Simulation summary

Th2Si3S in Cmcm; DFT (LDA); net magnetic moment: 0.00 μB/atom
half-Heusler NbRuSb; DFT-r2SCAN; net magnetic moment: 0.00 μB/atom
Li47TcO23N in Pm; DFT-r2SCAN; net magnetic moment: 0.00 μB/atom
Ni23Ge6Se4 in Amm2; r2SCAN+rVV10; net magnetic moment: 0.00 μB/atom